Calculated properties

Q: What does optB88-vdW on rev-vdW-DF2 geometries give for an ordered monolayer of the aminosilane C22H49NSi (O-H* + R-SiMe2(NMe2) → O-SiMe2R* + HNMe2, R = octadecyl) on hydroxylated rutile SnO2(110), with 4.7 terminal OH and 4.7 bridging OH per nm² (3.11 molecules per nm², 2 per cell) (remark: not checked against measurements; sensitive to the slab's thickness)?
A: The reaction energy per molecule (from the uncoated surface and the gas, negative if favourable) is -2.37 eV.

Q: What does DFT (r2SCAN) give for O substituting for As at the As core of an intrinsic (vacancy-type) Frank partial in As1 Ga1 (space group F-43m) (Burgers vector 1/3⟨111⟩, line along ⟨110⟩, fault plane (111), lowest core structure found, one defect per 16.0 Å of line)?
A: The distance from O to its nearest atom (at the core, charge +1) is 1.92 Å, the Löwdin charge of O (at the core, charge +1) is -0.68 e, the distance of its best site from the core's centre (charge +1) is 1.9 Å and the excess Voronoi volume of its best site in the clean core (charge +1) is 0.8 %.

Q: What does r2SCAN with semicore states give for an O atom (bonded to 2 In and 1 Zn at 1.90 to 2.14 Å) in amorphous In-Ga-Zn oxide (In:Ga:Zn = 5:1:6) (defect-free, quenched sample 5) (remark: such values missed their lab check; a learned potential made the glass)?
A: The quadrupole coupling C_Q of ¹⁷O is 2.73 MHz.

Task: estimate the r2SCAN+rVV10 with HSE06 band edges result for Rh on Zn's site in MgZnSe2 (space group P-4m2) (an ordered alloy).
Answer: zero phonon line (electron capture at charge +1) 2.23 eV, relaxation energy (electron capture at charge +1) 0.41 eV, mean phonon energy (electron capture at charge +1) 25 meV, lower bound on the Huang Rhys factor (electron capture at charge +1) 16.3, classical barrier to nonradiative capture (electron capture at charge +1) 2.02 eV and emission width at 300 K (electron capture at charge +1) 0.36 eV

Q: What does r2SCAN+rVV10 give for the band of the O-H stretch of hydrogen-bonded OH bonded to Ga (one mode per cell) at the reacting site after the step O-H* + Si(OEt)4 → O-Si(OEt)3* + EtOH on a-InGaZnO4 surface at a coverage of 6.9 OH/nm² (1.2 nm² cell) (remark: not checked against measurements; one small patch, and a learned potential made the glass; the product may have lower forms)?
A: The infrared intensity (per cell, field normal to the surface) is 42 km/mol.

Q: What does hybrid DFT (HSE06) give for Co_i in zircon-type HfSiO4?
A: The distance from the Co atom to its nearest neighbour, O (charge +3) is 1.86 Å, the distance from the Co atom to its nearest neighbour, O (charge +2) is 1.94 Å, the distance from the Co atom to its nearest neighbour, O (charge +1) is 1.97 Å, the distance from the Co atom to its nearest neighbour, O (charge 0) is 1.91 Å, the distance from the Co atom to its nearest neighbour, O (charge -1) is 1.89 Å and the distance from the Co atom to its nearest neighbour, O (charge -2) is 2.00 Å.

Task: estimate the DFT (r2SCAN) result for the S_O–H_i center in quartz (SiO2) (space group P3221) (net spin 0 μB at charge +1 and 1 μB at charge 0, in a metastable form at charge 0) (remark: one charge is never the lowest (negative U); one vibration describes it poorly; such barriers missed their lab check, and real ones can be far lower).
Answer: classical capture barrier from the configuration-coordinate curves (hole capture at charge 0) 0.11 eV

Task: estimate the PBEsol on rescaled r2SCAN geometries result for a single O atom inserted into amorphous Pd80Si20 (in one cell, at the most stable site, with nearby atoms Si 1.65, Pd 2.22, Pd 2.23, Pd 2.33 Å away, without zero-point energy) (remark: not checked against measurements; a learned potential made the glass).
Answer: solution energy at the most stable site (per atom, from triplet O2 gas) -0.66 eV